Calculated properties

Crystal	Symmetry	Case	Functional	Remark	Result
IrMnO₄	I4₁md	-	Boltzmann equation in r²SCAN	-	mean phonon Γ/ω (r2SCAN, 300 K) 0.5 %
AgLa₄Te₃	P2/c	-	Boltzmann equation in r²SCAN	-	mean phonon Γ/ω (r2SCAN, 300 K) 0.8 %
H₆MnSc₂	Fm3̄m	-	Boltzmann equation in r²SCAN	-	mean phonon Γ/ω (r2SCAN, 300 K) 2.5 %
As₂Ge₃P	C2/m	-	Boltzmann equation in r²SCAN+rVV10	-	mean phonon Γ/ω (r2SCAN, 300 K) 0.4 %
NiVO4	C2/c	temperature: 300	Boltzmann equation in r²SCAN	-	mean phonon Γ/ω (r2SCAN, 300 K) 1.4 %; relative coherence contribution to the lattice thermal conductivity at 300 K (r2SCAN) 2.96 %
TlGaTe2	I4/mcm	-	Boltzmann equation in r²SCAN	-	mean phonon Γ/ω (r2SCAN, 300 K) 17.3 %
MnSnTe₄Tl₂	I4̄2m	-	Boltzmann equation in r²SCAN	-	mean phonon Γ/ω (r2SCAN, 300 K) 20.1 %
Ge5Te6	P-31c	temperature: 300	Boltzmann equation in r²SCAN	-	mean phonon Γ/ω (r2SCAN, 300 K) 9.2 %
Al₄Fe₂O₉	P3̄c1	temperature: 300	Boltzmann equation in r²SCAN	-	mean phonon Γ/ω (r2SCAN, 300 K) 1.3 %; relative coherence contribution to the lattice thermal conductivity at 300 K (r2SCAN) 5.96 %
CsAsCl4	P21/c	temperature: 300	Boltzmann equation in r²SCAN	relaxed again into space group Pbcm	mean phonon Γ/ω (r2SCAN, 300 K) 15.3 %
Ag2HgSnTeSe3	P1	temperature: 300	Boltzmann equation in r²SCAN	-	mean phonon Γ/ω (r2SCAN, 300 K) 9.4 %
AgF₁₂Hg₆	R3̄	-	Boltzmann equation in r²SCAN	-	mean phonon Γ/ω (r2SCAN, 300 K) 18.6 %